According to r2SCAN, RbNa2SbF6 (R3) has an electron density-of-states effective mass of 1.0 m_e, an electron effective density of states (Nc) at room temperature of 2.6e+19 per cm³, a ΔE to next CB of 0.95 eV, a m_h of 8.9 m_e, a density of states effective mass of holes of 21 m_e and a N_v at room temperature of 2.4e+21 per cm³.

At the r2SCAN level, TlCuTcF₆ (No. 149) shows an electron density-of-states effective mass of 10 m_e, an electron effective density of states (Nc) at room temperature of 8e+20 per cm³, an energy separation to the next conduction band of the same spin of 0.04 eV, a separation between E_c↑ and E_c↓ of 0.97 eV, a density of states effective mass of holes of 29 m_e and a N_v at room temperature of 3.9e+21 per cm³.

At the r2SCAN+rVV10 level, Cs₂AgCmBr₆ (No. 225) shows an electron density-of-states effective mass of 22 m_e, an electron effective density of states (Nc) at room temperature of 2.5e+21 per cm³, an energy separation to the next conduction band of the same spin of 0.12 eV, a m_h of 0.64 m_e, a density of states effective mass of holes of 2.0 m_e and a N_v at room temperature of 7.2e+19 per cm³.

At the r2SCAN+rVV10 level, (NH₄)(N₃O₄) (No. 14) shows an electron density-of-states effective mass of 4.5 m_e, an electron effective density of states (Nc) at room temperature of 2.4e+20 per cm³, a ΔE to next CB of 0.00 eV, a m_h of 11 m_e, a density of states effective mass of holes of 9.3 m_e and a N_v at room temperature of 7.1e+20 per cm³.

At the r2SCAN+rVV10 level, C7H16N6O3 (P-1) shows an electron density-of-states effective mass of 2.1 m_e, an electron effective density of states (Nc) at room temperature of 7.4e+19 per cm³, a ΔE to next CB of 0.22 eV, a m_h of 10 m_e, a density of states effective mass of holes of 10 m_e and a N_v at room temperature of 8.2e+20 per cm³.

According to r2SCAN+rVV10, Sb₂XeF₁₂ (No. 4) has an electron density-of-states effective mass of 4.9 m_e, an electron effective density of states (Nc) at room temperature of 2.7e+20 per cm³, a ΔE to next CB of 0.00 eV, a density of states effective mass of holes of 27 m_e, a N_v at room temperature of 3.5e+21 per cm³ and an energy spacing of the two uppermost valence bands of 0.00 eV.

According to r2SCAN+rVV10, KNa₂AsBr₆ (No. 146) has an electron density-of-states effective mass of 11 m_e, an electron effective density of states (Nc) at room temperature of 8.7e+20 per cm³, a ΔE to next CB of 0.01 eV, a m_h of 16 m_e, a density of states effective mass of holes of 19 m_e and a N_v at room temperature of 2.1e+21 per cm³.

At the r2SCAN+rVV10 level, RbNa₂NpBr₆ (No. 146) shows an electron density-of-states effective mass of 22 m_e, an electron effective density of states (Nc) at room temperature of 2.5e+21 per cm³, an energy separation to the next conduction band of the same spin of 0.10 eV, a separation between E_c↑ and E_c↓ of 0.79 eV, a density of states effective mass of holes of 14 m_e and a N_v at room temperature of 1.3e+21 per cm³.

According to r2SCAN, Ca₂SiS₄ (No. 40) has an electron density-of-states effective mass of 1.9 m_e, an electron effective density of states (Nc) at room temperature of 6.4e+19 per cm³, a ΔE to next CB of 0.23 eV, a m_h of 1.3 m_e, a density of states effective mass of holes of 1.4 m_e and a N_v at room temperature of 4e+19 per cm³.

At the r2SCAN level, NaBiWO₄(SeO₄) (No. 82) shows an electron density-of-states effective mass of 6.5 m_e, an electron effective density of states (Nc) at room temperature of 4.1e+20 per cm³, a ΔE to next CB of 0.50 eV, a m_h of 1.9 m_e, a density of states effective mass of holes of 4.5 m_e and a N_v at room temperature of 2.4e+20 per cm³.

According to r2SCAN+rVV10, RbMgAsCl₆ (No. 149) has an electron density-of-states effective mass of 2.9 m_e, an electron effective density of states (Nc) at room temperature of 1.2e+20 per cm³, a ΔE to next CB of 0.23 eV, a m_h of 23 m_e, a density of states effective mass of holes of 26 m_e and a N_v at room temperature of 3.4e+21 per cm³.

At the r2SCAN+U level, LiMoF₄ (No. 14) shows an electron density-of-states effective mass of 4.4 m_e, an electron effective density of states (Nc) at room temperature of 2.3e+20 per cm³, an energy separation to the next conduction band of the same spin of 0.32 eV, a m_h of 12 m_e, a density of states effective mass of holes of 11 m_e and a N_v at room temperature of 9.5e+20 per cm³.